Simulation summary

| Compound | Symmetry | System | Method | Remark | Result |
|---|---|---|---|---|---|
| gas-phase reaction Ru(EtCp)(dmpd) + Si(OH)4 → Ru(OSi(OH)3)(dmpd) + EtCpH | - | second reactant: a molecular model of a silanol, in a model with no Si-H; surface modeled: silica; EtCpH: 1-ethylcyclopentadiene, dmpd: 2,4-dimethylpentadienyl | ωB97M-V//ωB97X-D3(BJ) | not checked against measurements; the new group bends back onto the metal, which a surface may not allow | Δ_rH(298 K) 190.9 kJ mol⁻¹; ΔG_rxn (100 °C, 1 bar) 183.0 kJ mol⁻¹; ΔG_rxn (200 °C, 1 bar) 181.8 kJ mol⁻¹; ΔG_rxn (300 °C, 1 bar) 180.8 kJ mol⁻¹; ΔG_rxn (400 °C, 1 bar) 179.9 kJ mol⁻¹ |
| amorphous Al2O3 with 7.2 OH per nm² | - | reaction C2H5O* + H* → EtOH at a full inhibitor layer of ethanol (bound by EtOH + OH* → C2H5O* + H2O; 5.4 per nm²), 1.11 nm² cell | transition-state theory on r2SCAN+rVV10 | this method missed its lab check on layers' densities and losses; one patch of a glass that a learned potential made; the slab has a lower form | forward activation energy from the Arrhenius equation at 250 °C 0.22 eV; logarithmic forward prefactor log10(ν_f/s⁻¹) at 250 °C 12.8; log10 of the forward rate coefficient in s⁻¹ at 250 °C 10.7; log10 of the rate constant of the reverse reaction in s⁻¹ at 250 °C 11.3; Arrhenius-form activation energy for release of the gaseous product from the surface at 250 °C 0.74 eV; log10 of the frequency factor for desorption of the gaseous product in s⁻¹ at 250 °C 16.9 |
| 5-monolayer WSe₂ film with AbA BaB AbA BaB AbA stacking order | - | sites lettered from the bottom, anions in capitals | HSE06 on r2SCAN+rVV10 geometries | not checked against measurements | conduction band minimum at 0.53 of the way along Γ–K relative to the top vacuum level -3.638 eV; layer 1 contribution to the CBM (layers counted from the bottom) 9 %; layer 2 contribution to the CBM (layers counted from the bottom) 25 %; layer 3 contribution to the CBM (layers counted from the bottom) 33 %; layer 4 contribution to the CBM (layers counted from the bottom) 25 %; layer 5 contribution to the CBM (layers counted from the bottom) 9 % |
| Si(111) capped by a monolayer of H, one on each topmost Si | - | etch step (*Si)Ge(OH)3 + HF(g) + H2O(g) → *SiH + GeF(OH)3(g) + H2O(g) (HF breaking the last Ge-Si back bond, with H2O as the proton's relay), 1.15 nm² cell | r2SCAN+rVV10 | - | germanium-fluorine distance in the transition-state geometry, for the bond that forms 1.89 angstrom; oxygen-hydrogen distance in the transition-state geometry, for the bond that forms 0.99 angstrom; silicon-hydrogen distance in the transition-state geometry, for the bond that forms 1.84 angstrom; interatomic F-H distance in the activated complex (bond cleaved by the reaction) 1.66 angstrom; interatomic O-H distance in the activated complex (bond cleaved by the reaction) 1.29 angstrom; interatomic Ge-Si distance in the activated complex (bond cleaved by the reaction) 2.80 angstrom |
| a single In adatom on bare InAs(110) | - | - | transition-state theory on rev-vdW-DF2 with r2SCAN+rVV10's prefactor | the same calculation in r2SCAN+rVV10 missed its lab check on barriers | rate constant k_hop(25 °C) per path, second easiest direction 3300 s⁻¹; rate constant k_hop(100 °C) per path, second easiest direction 180000 s⁻¹; rate constant k_hop(250 °C) per path, second easiest direction 1.8e+07 s⁻¹; rate constant k_hop(400 °C) per path, second easiest direction 2.2e+08 s⁻¹ |
| dissociative electron capture by gaseous CH₂I to give CH₂⁻ and atomic iodine | - | - | ωB97M-V//ωB97X-D3(BJ) | not checked against measurements | thermodynamic threshold energy at 0 K 2.08 eV |
| cubic BAs | F4̄3m | in tension along [110], other stresses relaxed | DFT-r2SCAN | - | transverse strain ε_⊥ orthogonal to [001] and the load under an applied tensile strain of 15% -0.2 %; transverse strain ε_⊥ orthogonal to [001] and the load under an applied tensile strain of 17.5% -0.1 %; transverse strain ε_⊥ orthogonal to [001] and the load under an applied tensile strain of 20% -0.2 %; transverse strain ε_⊥ orthogonal to [001] and the load under an applied tensile strain of 22.5% -0.1 %; transverse strain ε_⊥ orthogonal to [001] and the load under an applied tensile strain of 25% -0.2 %; transverse strain ε_⊥ orthogonal to [001] and the load under an applied tensile strain of 27.5% -0.2 % |
| the gas-phase protolysis PtCl2(CO)2 + N2H4 → Pt(NH2NH)Cl(CO)2 + HCl | - | - | PBE0-D3(BJ)//ωB97X-D3(BJ) | the same calculation in ωB97M-V missed its lab check on transition metals' reaction enthalpies | Δ_rH(298 K) 53.9 kJ mol⁻¹ |
| the aqueous conversion of [Fe(C6H4O2)2(H2O)2]⁻ (distorted octahedral, sextet, ligand bound by 4 phenolic O) to [Fe(C6H4O2)2(H2O)]⁻ (trigonal bipyramidal, sextet, ligand bound by 4 phenolic O) | - | balanced by liquid water; ligand, in any protonation state: catecholate | LC-ωPBE-D3(BJ)/SMD//B3LYP-D4 with no outer waters | not checked against measurements | standard ΔG at 25 °C 1.1 kJ mol⁻¹ |
| (0001) surface of Al₀.₂₅Ga₀.₇₅N, hydrogen-terminated away from the reaction site | - | reaction NH3(g) + CH3* → NH2* + CH4(g) (exchange with a surface group; the molecule's H atom bonds to the surface group's C atom, and the rest of the molecule stays on the surface) at a surface Ga atom, H on three top atoms in four, a neighbouring Ga bears H, 1.04 nm² cell | r2SCAN+rVV10 | not checked against measurements; one random arrangement of the alloy | ΔE_ads before reaction (negative if bound) -2.09 eV; reaction energy from separated reactants to separated products -0.79 eV; reaction energy from separated reactants to adsorbed products, before desorption -0.71 eV |
| H₂O on CH₃-passivated amorphous SiO₂ with 4.1 Si-bound CH₃ groups per square nanometre | - | coverage 0.69 per nm², intact | rev-vdW-DF2//r2SCAN+rVV10 | not checked against measurements; one small patch, and a learned potential made the glass | energy of adsorption, negative when adsorption is favorable -0.39 eV |
| gas-phase dissociative electron attachment e⁻ + B(vinyl)3 → B(vinyl)2⁻ + C2H3 | - | - | r2SCAN-D4//ωB97X-D3(BJ) | not checked against measurements | thermodynamic threshold energy at 0 K 3.45 eV |
| amorphous oxide with a metal composition of In:Ga:Zn = 2:1:1 | - | O atom (bonded to 1 In, 1 Ga and 1 Zn; 3.78 Å from the defect) at an O vacancy (charge +2; the missing O was bonded to 1 In, 2 Ga and 1 Zn; nearest metals Ga at 2.1 Å, Ga at 2.2 Å, In at 2.7 Å, Ga at 3.0 Å and Zn at 3.1 Å) | DFT-r2SCAN | not checked against measurements; a learned potential made the glass; includes a lasting rearrangement of the glass; without the cell's charged background, about 0.2 eV higher per unit of positive charge; with the core hole its sign may differ | O 1s binding energy shift in the initial-state approximation, relative to the O mean in the pristine film -0.22 eV; initial-state O 1s core-level binding energy shift relative to the same atom in the defect-free structure -0.06 eV |
| ZB GaAs | - | Au substituting for Ga (AuGa) | DFT-HSE06 | - | highest thermodynamically stable charge state 0.00 e; q_min (lowest stable charge state) -2 e |
| ferroelectric LiNbO3 | R3c | Si on O's site | DD-RSH-CAM | - | Si–O nearest-neighbour bond length for charge +6 1.77 angstrom; Si dopant offset from the lattice site at q = +6 3.21 angstrom; Si–O nearest-neighbour bond length for charge +4 1.76 angstrom; Si dopant offset from the lattice site at q = +4 2.10 angstrom; Si–O nearest-neighbour bond length for charge +3 1.76 angstrom; Si dopant offset from the lattice site at q = +3 2.09 angstrom |
| pristine cobalt (0001) substrate | - | surface Co atom (bonded to 9 Co, and to 2 C of the adsorbate; 0.1 Å above the adsorbate-free surface's top heavy atom) beside intact adsorbed hexafluorobutadiene, coverage 1.19 per nm² | RPBE ΔSCF on r2SCAN+rVV10 geometries | its lab check passed, but had no case like this; about the mean of a spin-split line | Co 2p3/2 binding energy shift relative to the substrate peak 0.15 eV |
| isolated system of one neutral rubidium atom and one neutral cadmium atom | - | lowest electronic state found, relative to the separate atoms | scalar-relativistic CCSD(T) | not checked against measurements | interaction energy at a separation of 0.4 Å 5104.0 eV; interaction energy at a separation of 0.45 Å 3590.3 eV; interaction energy at a separation of 0.5 Å 2600.3 eV; interaction energy at a separation of 0.6 Å 1481.7 eV; interaction energy at a separation of 0.7 Å 897.4 eV; interaction energy at a separation of 0.8 Å 548.5 eV |
| an O vacancy holding one H in amorphous Ga2O3 | - | charge +1, with H bonded to Ga at 1.59 Å, and 2.46 Å from the nearest O | DFT-r2SCAN | a learned potential made the glass; this method's wavenumbers just missed their lab check | maximum harmonic vibrational wavenumber of H 1722 1/cm; Bader charge of H -0.45 e |
| CH₂_ads → CH_ads + H_ads on silicon-terminated NiSi₂(111) | - | - | harmonic transition-state theory on rev-vdW-DF2 | this method missed its lab check on barriers | log10 of the forward rate constant in s⁻¹ at 200 °C -1.7; log10 of the forward rate constant in s⁻¹ at 300 °C 0.9; log10 of the forward rate constant in s⁻¹ at 400 °C 2.7; log₁₀(k_−1/s⁻¹), reverse step, per site with θ = 1 for each reacting adsorbate, T = 300 °C 4.8 |
| the reaction RuH(PF3)* → Ru(PF3)* + H* on Ru/Si-terminated CsCl-type RuSi(110) | - | - | rev-vdW-DF2 | this method puts whole depositions too far uphill | Δ_rE for separately adsorbed species 0.50 eV |
| the reaction SiCl3N(CH3)2* → SiCl2N(CH3)2* + Cl* on Si-terminated ZrSi2(021) (axes c < a < b) | - | - | rev-vdW-DF2 | - | breaking Si-Cl bond distance at the TS 2.17 angstrom; ν‡ (magnitude of the imaginary frequency, fixed slab) 83 1/cm; net adsorbate charge at the transition state from Bader analysis -0.24 e; ZPE correction to the forward barrier -0.04 eV |
| isolated slab with 2 metal-atom layers built from bulk antipolar Pbca HfO₂ in the (100) orientation | - | indexed on a 10.0 × 5.2 × 5.0 Å cell, bare | LDA on r2SCAN+rVV10 geometries | not checked against measurements | surface energy (mean of both faces) 2.00 J m-2; relative energy with the bulk monoclinic (P21/c) phase set to zero 1666.8 meV per cation; parent-crystal ΔE vs. bulk monoclinic (P21/c) 28.9 meV per cation; absolute vacuum-level difference between the two surfaces 0.00 eV |
| clean (110) surface of tungsten | - | reaction Hf(NMe2)4 → Hf(NMe2)3* + NMe2* (Hf(NMe2)4 = tetrakis(dimethylamido)hafnium) at a full inhibitor layer of butanal (bound by butanal → C4H7O* + ½ H2; 4.0 per nm²), 1.48 nm² cell | r2SCAN+rVV10 | not checked against measurements; the inhibitors move aside, over an unknown barrier | ΔE_r for forming the adsorbed products from the non-interacting reactants 0.44 eV |
| tetragonal (P42/nmc) ZrO2 | - | clamped to the polar phase's (001) plane at -2% biaxial strain, in its own lowest orientation | r2SCAN+rVV10 | - | effective coordination number of zirconium 6.9; average bond distance of Zr to its bonded neighbors 2.149 angstrom; effective coordination number of oxygen 3.4; average bond distance of O to its bonded neighbors 2.149 angstrom |